First-principles data

Q: What does r2SCAN give for the Sr-Ca-Zn-Al compound SrCaZnAl (F-43m, No. 216)?
A: The interband imaginary permittivity ε″ at 0.5 eV is 42, the interband imaginary permittivity ε″ at 0.75 eV is 19, the interband imaginary permittivity ε″ at 1 eV is 12, the interband imaginary permittivity ε″ at 1.25 eV is 12, the interband imaginary permittivity ε″ at 1.5 eV is 13 and the interband imaginary permittivity ε″ at 2 eV is 17.

Task: estimate the r2SCAN result for the lanthanum copper nitride La₂CuN₂ (I4/mmm, No. 139).
Answer: reflectance at 450 nm 23 %, reflectance at 550 nm 23 %, reflectance at 633 nm 25 % and reflectance at 650 nm 24 %

Task: estimate the r²SCAN+rVV10 result for the barium strontium mercury arsenide BaSrHgAs₂ (Cmc2₁, No. 36).
Answer: 4p orbital population per As atom (occupied states) 4.7 and band center ε_4p − E_VBM of occupied As states -1.68 eV

Q: What does r2SCAN give for monoclinic CdO₆Sr₂W?
A: The E_form is -2.63 eV/atom.

Q: What does r²SCAN+rVV10 give for C16H48Si8 (P-1)?
A: The 3p orbital population per Si atom (occupied states) is 2.4, the 2p orbital population per C atom (occupied states) is 3.6, the band center ε_2p − E_VBM of occupied C states is -4.39 eV, the 1s orbital population per H atom (occupied states) is 0.6 and the band center ε_1s − E_VBM of occupied H states is -4.80 eV.

Q: What does r2SCAN give for the Mg-Zr-Rh compound MgZrRh₂ (Fm-3m, No. 225)?
A: The interband imaginary permittivity ε″ at 0.5 eV is 76, the interband imaginary permittivity ε″ at 0.75 eV is 66, the interband imaginary permittivity ε″ at 1 eV is 60, the interband imaginary permittivity ε″ at 1.25 eV is 37, the interband imaginary permittivity ε″ at 1.5 eV is 20 and the interband imaginary permittivity ε″ at 2 eV is 7.8.

Task: estimate the r2SCAN result for the Y-Mg-Pd-In compound YMgPdIn (F-43m, No. 216).
Answer: shortest Mg–Pd bond length 3.02 Å, shortest Y–In bond length 3.02 Å and shortest Y–Pd bond length 3.02 Å

Task: estimate the r²SCAN+rVV10 result for C₁₁H₁₄N₂O₄ (P2₁, No. 4).
Answer: elastic stiffness constant C11 16.1 GPa, elastic stiffness constant C12 8.2 GPa, elastic stiffness constant C13 12.5 GPa, elastic stiffness constant C22 32.4 GPa, elastic stiffness constant C23 12.1 GPa and elastic stiffness constant C33 23.1 GPa

Q: What does r2SCAN give for the francium americium oxide Fr₂AmO₄ (I4/mmm, No. 139)?
A: The net spin moment is 0.00 μ_B/atom.

Task: estimate the r2SCAN result for the calcium bismuth oxide CaBi₂O₄ (C2/c, No. 15).
Answer: ⟨q_Bader⟩(Ca) 1.62 e, ⟨q_Bader⟩(Bi) 1.77 e and ⟨q_Bader⟩(O) -1.29 e

Task: estimate the r2SCAN result for the Rh-Zn compound Rh₃Zn₄ (R-3, No. 148).
Answer: interband imaginary permittivity ε″ at 0.5 eV 43, interband imaginary permittivity ε″ at 0.75 eV 25, interband imaginary permittivity ε″ at 1 eV 21, interband imaginary permittivity ε″ at 1.25 eV 21, interband imaginary permittivity ε″ at 1.5 eV 23 and interband imaginary permittivity ε″ at 2 eV 21

Task: estimate the r2SCAN result for the Sr-Au-Zn compound SrAu₂Zn₉ (I4₁/amd, No. 141).
Answer: interband imaginary permittivity ε″ at 0.5 eV 104, interband imaginary permittivity ε″ at 0.75 eV 63, interband imaginary permittivity ε″ at 1 eV 43, interband imaginary permittivity ε″ at 1.25 eV 38, interband imaginary permittivity ε″ at 1.5 eV 43 and interband imaginary permittivity ε″ at 2 eV 26

Q: What does r²SCAN+rVV10 give for AuTa2Se6 (C2/m)?
A: The 400–700 nm absorption cross section per volume of a sphere in water in the small-particle limit is 10 μm²/μm³ and the 700–1350 nm absorption cross section per volume of a sphere in water in the small-particle limit is 6.0 μm²/μm³.

Task: estimate the r²SCAN+U+rVV10 result for the lead iron iodide PbFe₂I₈ (C2/m, No. 12).
Answer: band center ε_5p − E_VBM of occupied I states -1.51 eV

Q: What does r²SCAN+rVV10 give for C₁₀H₁₂CoN₂O₈P₂ (P-1, No. 2)?
A: The average Bader volume of N is 12.9 Å^3, the average Bader volume of H is 4.5 Å^3, the average Bader volume of Co is 10.6 Å^3, the average Bader volume of C is 10.7 Å^3, the average Bader volume of P is 2.8 Å^3 and the average Bader volume of O is 17.1 Å^3.

Q: What does r²SCAN+U give for LaNiO₆Te (C2, No. 5)?
A: The pressure coefficient of the band gap dE_g/dP is 9.7 meV/GPa, the calculated derivative of the band gap with respect to ln V is -1.36 eV, the calculated logarithmic volume derivative of the minimum direct bandgap is -1.23 eV, the d ln M/d ln V is 1.13 and the bulk modulus B is 139 GPa.

Q: What does r2SCAN give for tetrabasic lead sulfate (O₈Pb₅S)?
A: The pressure coefficient of the band gap dE_g/dP is -33.0 meV/GPa, the calculated derivative of the band gap with respect to ln V is 0.90 eV, the calculated logarithmic volume derivative of the minimum direct bandgap is 1.15 eV and the bulk modulus B is 27.3 GPa.

Q: What does r2SCAN give for the Y-Pd-Au compound YPd₅Au₂ (Pbam, No. 55)?
A: The plasma frequency ω_p is 3.76 eV, the RMS Fermi velocity is 5.62 ×10⁵ m/s, the ρ·λ is 21.1 ×10⁻¹⁶ Ω m², the minimum plasma frequency is 2.93 eV, the maximum plasma frequency is 4.29 eV and the figure of merit ρλ along the optimal transport axis is 17.3 ×10⁻¹⁶ Ω m².

Q: What does r2SCAN give for Ga₂S₂Se (Cc, No. 9)?
A: The 4s orbital population per Ga atom (occupied states) is 1.0, the band center ε_4s − E_VBM of occupied Ga states is -7.97 eV, the 4p orbital population per Ga atom (occupied states) is 1.7, the 4p orbital population per Se atom (occupied states) is 4.5, the band center ε_4p − E_VBM of occupied Se states is -2.18 eV and the 3p orbital population per S atom (occupied states) is 4.5.

Q: What does r2SCAN give for the lanthanum cobalt platinum arsenide La₂CoPt₃As₄ (P-4m2, No. 115)?
A: The modulus of rigidity (G) is 49.8 GPa, the Young's modulus is 132 GPa, the Poisson ratio (ν) is 0.33, the mass per unit volume is 10.5 g cm⁻³, the bulk modulus B is 127 GPa and the A^U is 0.14.

Task: estimate the r²SCAN+rVV10 result for the thallium neptunium plutonium sulfide Tl₃Np₂PuS₆ (C2/m, No. 12).
Answer: V/N 27.0 A^3/atom

Task: estimate the r²SCAN+U result for Ba2V3O8(OH) (P21/m).
Answer: largest local spin moment inside an integration sphere 1.52 μB, average spin splitting in the highest 1 eV of occupied states 0.002 eV, splitting between spin-up and spin-down bands averaged over the bottom 1 eV of empty states 0.010 eV and min E(other magnetic orders) − min E(altermagnetic orders) 0.0 meV per magnetic atom

Q: What does r2SCAN give for the molybdenum oxide MoO₃ (P4/nmm, No. 129)?
A: The modulus of rigidity (G) is 72.9 GPa, the Young's modulus is 178 GPa, the Poisson ratio (ν) is 0.22, the mass per unit volume is 4.20 g cm⁻³, the bulk modulus B is 79.4 GPa and the A^U is 4.1.
In the lab, MoO3 (molybdite, orthorhombic, Pnma) shows a density of 4.692 g/cm³ (294 K).

Task: estimate the r2SCAN result for the Y-Ni-Al compound Y₆Ni₂Al (Immm, No. 71).
Answer: ⟨q_Bader⟩(Y) 1.08 e, ⟨q_Bader⟩(Ni) -2.06 e and ⟨q_Bader⟩(Al) -2.37 e

Task: estimate the r²SCAN+rVV10 result for the cobalt manganese selenide Co₂MnSe₆ (C2/m, No. 12).
Answer: modulus of rigidity (G) 17.7 GPa, Young's modulus 47.2 GPa, Poisson ratio (ν) 0.33, mass per unit volume 6.16 g cm⁻³, bulk modulus B 43.2 GPa and A^U 3.8

Task: estimate the r²SCAN+rVV10 shifted to the HSE06 gap result for C₁₅H₁₃NO₅S (P-1, No. 2).
Answer: calculated onset energy in excess of the band gap E_g 0.14 eV, direct absorption edge (α = 10 μm⁻¹) 2.92 eV, optical absorption coefficient for vertical transitions at a wavelength of 589 nm 0.00 per μm and ideal solar cell efficiency η (thickness L = 0.5 μm, direct absorption) 10.7 %

Q: What does r2SCAN give for the Nb-Pd-Zn compound NbPdZn (Cmcm, No. 63)?
A: The reflectance at 450 nm is 51 %, the reflectance at 550 nm is 63 %, the reflectance at 633 nm is 68 % and the reflectance at 650 nm is 69 %.

Task: estimate the r2SCAN result for GdBi2O4Br (P4/mmm).
Answer: T_N 0.50 K, mean-field ordering temperature 1.8 K, asymptotic Curie temperature -3.7 K, magnon bandwidth 0.14 meV and maximum magnon propagation speed 0.049 km s⁻¹

Q: What does r2SCAN give for LiSr2RuN4 (P21/m)?
A: The V/N is 14.6 A^3/atom.

Task: estimate the r²SCAN shifted to the HSE06 gap result for the cesium thallium indium fluoride CsTl₂In₃F₁₂ (R-3m, No. 166).
Answer: long-wavelength refractive index 1.56, high-frequency dielectric constant ε_∞ 2.43, refractive index at a wavelength of 589 nm 1.58, optical birefringence (λ → ∞) 0.029, Δn at 589 nm 0.031 and Abbe's number 39

Task: estimate the r2SCAN result for the V-Ru-Ir compound VRu₂Ir (Ama2, No. 40).
Answer: calculated band gap including spin-orbit coupling 0.00 eV

Q: What does r2SCAN give for the Hf-Ni-Rh compound Hf₂NiRh (P2₁/m, No. 11)?
A: The 5d orbital population per Hf atom (occupied states) is 3.0, the band center ε_5d − E_F of occupied Hf states is -2.55 eV, the 3d orbital population per Ni atom (occupied states) is 8.8, the band center ε_3d − E_F of occupied Ni states is -2.18 eV, the 4d orbital population per Rh atom (occupied states) is 8.3 and the band center ε_4d − E_F of occupied Rh states is -3.19 eV.